Cu2SnSSe2 in Cmc21, no. 36
functional: r²SCAN+D3(BJ)-ATM
calculated bandgap energy: 0.00 eV

ScVN2 in R-3m
functional: vdW-DF-cx
calculated bandgap energy: 0.00 eV

LaInSiGe in P3m1
functional: PBEsol
calculated bandgap energy: 0.00 eV

CoNiF2Br2 in Pm, no. 6
functional: HSE06
calculated bandgap energy: 3.41 eV

TiTa2NbC4 in P4/mmm, no. 123
functional: r2SCAN
calculated bandgap energy: 0.00 eV

FeCu3Si6N6 in P-31m, no. 162
functional: LDA
calculated bandgap energy: 0.00 eV

Si3Sn in I4/mmm, no. 139
functional: r²SCAN+rVV10
calculated bandgap energy: 0.00 eV

Be3Zn3S5Se in P3m1, no. 156
functional: B1WC
calculated bandgap energy: 3.05 eV

SrPtZn2 in R-3m, no. 166
functional: HSE06
calculated bandgap energy: 0.00 eV

Zr3CoNi2Ga3 in P-62m, no. 189
functional: HSE06
calculated bandgap energy: 0.00 eV

KBa2O6I in Fm-3m, no. 225
functional: LDA
calculated bandgap energy: 3.00 eV

AgPtCu4 in F-43m, no. 216
functional: HSE06
calculated bandgap energy: 0.00 eV

UNI in P4/nmm, no. 129
functional: LDA (VWN)
remark: doubtful
calculated bandgap energy: 0.00 eV

CsAlSi in P-6m2, on the lattice of RbAlSi
functional: r2SCAN
calculated bandgap energy: 0.22 eV

orthorhombic ZnSiN2 in Pna21, +5.4% shear strain between [001] and [100]
functional: DSH
remark: doubtful: differences from other cells or methods may come from unequal k-meshes, smearings or other settings
calculated bandgap energy: 5.48 eV

1T-niobium diselenide, +0.75% strain applied along the [1-100] axis
functional: HSE06+D3(BJ)
calculated bandgap energy: 0.00 eV
measured: unstrained NbSe2 (2H, P63/mmc): band gap = 0 eV (a metal, no gap)

SrPtTeO6 in P312, no. 149, biaxially strained by -3% in the (0001) plane
functional: r²SCANh+SOC
calculated bandgap energy: 3.92 eV

YScSi in P4/nmm, no. 129
functional: HSEsol
calculated bandgap energy: 0.00 eV

Nb2AsP in R3m, no. 160, lattice fixed to that of Hf2AsP
functional: r2SCAN
calculated bandgap energy: 0.00 eV

MnHfF6 in R-3, no. 148
functional: WC
calculated bandgap energy: 2.70 eV

Ba2MgP2 in Cmc21, no. 36
functional: GW (G₀W₀@HSE06)
calculated bandgap energy: 1.75 eV

AgHg2InSe4 in I-42m, no. 121, biaxially strained by -1% in the (001) plane
functional: HSE06
calculated bandgap energy: 0.43 eV

Ta3Nb in Fm-3m, no. 225
functional: HSE06
calculated bandgap energy: 0.00 eV

KRbMgZn2Se4 in Cm
functional: HSE06
calculated bandgap energy: 2.93 eV

2H-tungsten diselenide, biaxially strained by +1.5% in the (0001) plane
functional: evGW@r²SCAN
calculated bandgap energy: 1.35 eV
measured: unstrained WSe2 (P63/mmc): band gap = 1.2 eV (indirect)

NbZn2Ga in P4/mmm, no. 123
functional: BEEF-vdW
calculated bandgap energy: 0.00 eV

TiPtS3Se in P3m1, no. 156
functional: HISS+SOC
calculated bandgap energy: 0.76 eV

KClF in I4/mmm, no. 139
functional: MS0
calculated bandgap energy: 3.75 eV

Cs2SeN2 in R-3m, no. 166
functional: HSE06
calculated bandgap energy: 2.20 eV

ScPtPdIn in F-43m, no. 216, biaxially strained by -2.4% in the (111) plane
functional: HSE06
calculated bandgap energy: 0.00 eV

PtPd3 in Pmm2, no. 25
functional: HSE12s
remark: doubtful
calculated bandgap energy: 0.00 eV

Ag2SnSTe2 in P3m1, no. 156
functional: LDA (VWN)
calculated bandgap energy: 0.00 eV